Simulation summary

We ran DFT-PBEsol on the (010) surface of NiCoB in Fdd2 (9.2 Å slab) and found that its specific surface energy is 2.66 J/m2.
When the (11-20) surface of W2VCN2 in P-6m2 (8.5 Å slab) is calculated with hybrid DFT (HSE06), the electron work function is 4.91 eV.
We ran DFT (r2SCAN) on the neutral Ni self-interstitial in ZnNiAs in P4/nmm (24 atoms per supercell) and found that its electronic density of states near the Fermi level (within about 0.4 eV) is 0.443 states/eV per atom.
When GaV3N in Cmcm is calculated with DFT-PBEsol, the electronic density of states near the Fermi level (within about 0.4 eV) is 0.770 states/eV per atom.
We ran WC on Hf6GeAs2 in P31m and found that its electronic density of states near the Fermi level (within about 0.4 eV) is 0.449 states/eV per atom.
When Sb substituting for Nb in 2H-NbS2 in P63/mmc (1 in 8) is calculated with DFT-PBEsol, the electronic density of states near the Fermi level (within about 0.4 eV) is 0.612 states/eV per atom.
When a Nb-on-vanadium substitution in VTi4N4 in I4/m (1 of 4 replaced) is calculated with DFT-PBEsol, the unit-cell edge length a is 6.564 Å, the length of lattice vector c is 4.225 Å, the average bond length at the dopant site (4 nearest neighbors) is 2.127 Å and the lattice volume change on a per-atom basis is 1.295 %.
We ran PET-OMat-S (machine-learned potential) on a neutral Cd monovacancy (site 2 of 3) in ZnHg2Cd3S6 in P3m1 (vs. pure elements, 48 atoms/cell) and found that its ΔE_f is 3.22 eV.
When a Pb-on-In substitution in Ba2In2O5 (barium indate) in C2/m (1 of 8 replaced) is calculated with r²SCAN+rVV10, the total spin magnetic moment of the cell is 1 Bohr magnetons and the max. atomic spin moment m_s is 0.242 Bohr magnetons.
When Bi substituting for Ni in H2NiC2N4 in Pnnm (1 in 4) is calculated with hybrid DFT (HSE06) (remark: doubtful), the theoretical maximum gap around the Fermi energy is 1.085 eV.
When the (001) surface of CaIrO3 in Pnma (10.5 Å film) is calculated with DFT (r2SCAN), the electronic density of states near the Fermi level (within about 0.2 eV) is 0.695 states/eV per atom.
When the (001) surface of CoCu8 in I4/mmm (5.3 Å film) is calculated with DFT-PBEsol, the spin polarization near the Fermi level is -41.25 % and the max. atomic spin moment m_s is 1.661 Bohr magnetons.
When the (100) surface of Cs3VO2S2 in Imm2 (6.5 Å film) is calculated with hybrid DFT (HSE06), the electron affinity χ is 0.90 eV.
We ran DFT (r2SCAN) on NiFeAs in P-62m (remark: not the ground state) and found that its electronic density of states near the Fermi level (within about 0.4 eV) is 0.604 states/eV per atom, its spin polarization near the Fermi level is -27.23 % and its max. atomic spin moment m_s is 2.878 Bohr magnetons.
When a Pb-on-Sn substitution in Si4Ge3Sn in C2 (1 of 6 replaced) is calculated with PBE0+SOC, the theoretical maximum gap around the Fermi energy is 0.894 eV and the theoretical occupied-unoccupied gap is 0.894 eV.
When the (100) surface of RhGeTe in Pbca (9.5 Å slab) is calculated with DFT (r2SCAN), the VBM depth below vacuum is 4.97 eV.
We ran hybrid DFT (HSE06) on a Li-on-Au substitution (next to 2 In and 4 Sn) in Sn5InAu4 in C2/m (1 of 20 replaced) and found that its substitutional energy is 0.01 eV.
When a (001) film of Ni6Fe5Ge (thickness ≈ 10 Å, indices referred to the ordered cell, Cr substituted for the outermost Fe) is calculated with DFT-PBEsol, the electron work function is 4.53 eV.
We ran DD-PBE0 on a Sn-on-Ca substitution in K2NiF4-type dicalcium silicate (1 of 10 replaced) and found that its theoretical maximum gap around the Fermi energy is 5.690 eV and its theoretical occupied-unoccupied gap is 5.690 eV.
We ran HISS on the (010) surface of GdO2 in C2/m (3.9 Å film) and found that its VBM depth below vacuum is 6.30 eV.
We ran hybrid DFT (HSE06) on a sheet of V2Sn2PtSe10 in Cm (2 layers thick) (remark: not the ground state) and found that its theoretical band-gap energy is 0.00 eV.
We ran optB86b-vdW on a Se-on-Mg substitution in magnesium metasilicate post-perovskite (1 of 6 replaced) (remark: doubtful: it includes the strain energy of another functional's geometry) and found that its substitutional energy is 8.84 eV.
We ran DFT (r2SCAN) on a Hf-on-In substitution (10-fold site) in indium monotelluride-I (1 of 16 replaced) (remark: doubtful: the cell's symmetry or starting geometry may have kept it from a lower structure) and found that its substitutional energy is 1.50 eV.
We ran MS-B86bl on a sheet of HfTaSe2Te2 in C2/m (2 layers) and found that its electron work function is 4.38 eV.